Task: estimate the LAK on r²SCAN geometries result for the P63mc phase of AlN incorporating 1.3×10²¹ Sn atoms per cm³ in place of 2.78% of its Al atoms (neutral dopants in a periodic supercell, undoped r2SCAN lattice parameters, without SOC) (remark: not checked against measurements).
Answer: mean energy of the majority-spin Sn p level in the conduction band (above the valence band edge) 5.70 eV, bottom of the majority-spin Sn p level in the conduction band (above the valence band edge) 5.50 eV, top of the majority-spin Sn p level in the conduction band (above the valence band edge) 5.88 eV, filling of the majority-spin Sn p level in the conduction band 0.0 % and share on Sn of the majority-spin Sn p level in the conduction band 37 %